Simulation summary

[DD-PBE0 on HSE06 geometries] cubic diamond (C), Os substitutional (OsC), charge -1, spin 1/2, about C3v symmetry, nucleus: C with 3 C at 1.49 to 1.52 Å and 1 Os at 1.85 Å, 1.85 Å from the atom with the most spin, mean of 3 alike: A_iso(¹³C) = -2.47 MHz, dipolar ¹³C hyperfine coupling constant T (A∥ = a_iso + 2T) = 2.28 MHz, spin-up minus spin-down electron count in the atom's Voronoi cell = 0.032 electrons
[PBEsol on HSE06 geometries] 4H-CSi [P6₃mc], Be-Cl pair (BeSi–ClC), 4H polytype, charge 0, spin 1/2, on the hexagonal site of C and the quasi-cubic site of Si, about C1 symmetry, nucleus: C with 4 Si at 1.83 to 1.90 Å, 1.83 Å from the atom with the most spin, the higher in isotropic coupling's size of 2 such: A_iso(¹³C) = 23.6 MHz, dipolar ¹³C hyperfine coupling constant T (A∥ = a_iso + 2T) = 1.84 MHz, spin-up minus spin-down electron count in the atom's Voronoi cell = 0.031 electrons